Calculated properties

Ba2Pt3Ag8Cd6 (R-3m, rhombohedral) | DFT-r2SCAN | shear modulus: 27 GPa | Young's modulus E: 72 GPa
Sr3Cd2As2Se2 (R-3m, rhombohedral) | r2SCAN+rVV10 | shear modulus: 32 GPa | Young's modulus E: 79 GPa
Ti3Ir2AlB4 (P63/mmc) | DFT-r2SCAN | shear modulus: 153 GPa | Young's modulus E: 379 GPa
Cu3PSe4 (I-42m) | DFT-r2SCAN | shear modulus: 30 GPa | Young's modulus E: 80 GPa
HgCr2O7 (P2_1, monoclinic) | r2SCAN+U | shear modulus: 8 GPa | Young's modulus E: 18 GPa
Nb2CrBC2 (Cmcm, orthorhombic) | DFT-r2SCAN | shear modulus: 211 GPa | Young's modulus E: 508 GPa
Zr15Co13Bi15 (R3m, rhombohedral) | DFT-r2SCAN | shear modulus: 65 GPa | Young's modulus E: 167 GPa
TiMoGa2Ge2 (F222) | DFT-r2SCAN | shear modulus: 96 GPa | Young's modulus E: 235 GPa
Be2GaSi2N5 (Cc, monoclinic) | DFT-r2SCAN | shear modulus: 164 GPa | Young's modulus E: 396 GPa
Cs3WAsSe3 (Pnma, orthorhombic) | DFT-r2SCAN | shear modulus: 6 GPa | Young's modulus E: 15 GPa
Sc2Hf4Re9Al3 (R-3m, rhombohedral) | DFT-r2SCAN | shear modulus: 93 GPa | Young's modulus E: 245 GPa
RuPt (R-3m, rhombohedral) | DFT-r2SCAN | shear modulus: 105 GPa | Young's modulus E: 281 GPa
NiSn (P6/mmm, hexagonal) | DFT-r2SCAN | shear modulus: 51 GPa | Young's modulus E: 135 GPa
Ca2ScRu2 (I4/mmm, tetragonal) | DFT-r2SCAN | shear modulus: 18 GPa | Young's modulus E: 47 GPa
Fe9Si12B3O40NH8 (P1, triclinic) | r2SCAN+U+rVV10 | shear modulus: 17 GPa | Young's modulus E: 45 GPa
Cu2Ga (P-62m) | DFT-r2SCAN | shear modulus: 51 GPa | Young's modulus E: 136 GPa
Na2BaCuGaSi3 (Pmn21) | DFT-r2SCAN | shear modulus: 24 GPa | Young's modulus E: 59 GPa
Mg8IrAu7Sn8 (F-43m, cubic) | DFT-r2SCAN | shear modulus: 32 GPa | Young's modulus E: 84 GPa
GaTiO3 (C2/m, monoclinic) | DFT-r2SCAN | shear modulus: 67 GPa | Young's modulus E: 177 GPa
Li2Hf3N4 (R-3m) | DFT-PBEsol | shear modulus: 140 GPa | Young's modulus E: 335 GPa
Hg3ZnTeS3 (R3m) | DFT-r2SCAN | shear modulus: 17 GPa | Young's modulus E: 46 GPa
L21 Pd2MnIn | DFT-r2SCAN | shear modulus: 33 GPa | Young's modulus E: 92 GPa
WNi10Cu6Al (Pmm2, orthorhombic) | DFT-r2SCAN | shear modulus: 80 GPa | Young's modulus E: 213 GPa
Tb3H5Se2 (P6_3/mmc, hexagonal) | DFT-r2SCAN | shear modulus: 64 GPa | Young's modulus E: 155 GPa
PdAuBi3 (Pm) | r2SCAN+rVV10 | shear modulus: 13 GPa | Young's modulus E: 36 GPa
Ba2PdH4 (P2_1/m, monoclinic) | r2SCAN+rVV10 | shear modulus: 15 GPa | Young's modulus E: 39 GPa
K2BaO2 (R-3m, rhombohedral) | r2SCAN+D4 | shear modulus: 7 GPa | Young's modulus E: 19 GPa
Li7BiSe2 (C2/m, monoclinic) | DFT-r2SCAN | shear modulus: 26 GPa | Young's modulus E: 61 GPa
Cd2Ti4N3 (R-3m, rhombohedral) | DFT-r2SCAN | shear modulus: 101 GPa | Young's modulus E: 250 GPa
Pr2SeS2 (Pnma, orthorhombic) | r2SCAN+rVV10 | shear modulus: 40 GPa | Young's modulus E: 102 GPa
Zr3Ni (Pnma, orthorhombic) | DFT-r2SCAN | shear modulus: 36 GPa | Young's modulus E: 96 GPa
FeCrO3 (R32, rhombohedral) | r2SCAN+U | shear modulus: 105 GPa | Young's modulus E: 272 GPa